DFT results

At the r²SCAN+rVV10 level, the reaction Si-O + HCl → Si-Cl + H-O of one molecule with one Si-O bond in amorphous carbon-doped silicon oxide (SiCOH) with a methyl/Si molar ratio of two thirds (represented by Si$_{27}$C$_{18}$O$_{45}$H$_{54}$) (at one 1.63 Å bond picked for a low transition state, with the attacked Si bonded to 3 O and 1 C, and the leaving O to 2 Si at an angle of 140° to the bond) (remark: the glass is a bond-switching model; rough, as the saddle's unstable mode wasn't resolved) shows a zero-point energy correction to the transition-state energy relative to the free gas and the empty glass of 0.13 eV. At the transition-state theory on HSE06-D3(BJ)//r²SCAN+rVV10 level, the reaction O-H* + Mo(C6H6)2 → O-Mo(C6H6)(C6H6·H)* on amorphous SiO$_2$ with 4.1×10¹⁴ OH/cm² (1.45 nm² cell, gas at 10 Pa) (remark: r2SCAN+rVV10 missed its lab check on sticking probabilities; a lower path may exist; a structure isn't fully relaxed; one patch of a glass that a learned potential made; the slab has a lower form) shows a log10 of the forward turnover frequency in s⁻¹ at 250 °C, neglecting the reverse reaction of -1.6. According to r²SCAN+rVV10//rev-vdW-DF2, the Pt2 Si1 (103) surface (I4/mmm, #139) (outer planes as cut: Pt/Si/Pt/Pt at depths of 0.0/0.4/0.9/1.8 Å, axes: 4.0 × 4.0 × 6.0 Å) (remark: not checked against measurements) has an E$_{vac}$ − E$_F$ of 5.14 eV. Measurements on Pt2 Si1 (I4/mmm) find a work function of 5.6 eV. At the rev-vdW-DF2 level, an adlayer of atomic N on Si-terminated CoSi2(111) (1.12 nm² cell) (remark: not checked against measurements; the surface itself rearranges; lies above a mixture of thinner and denser layers in rev-vdW-DF2) shows a ΔE$_f$ per adsorbate at 3.6 nm^-2 vs. N$_2$(g), mean of 0.17 eV.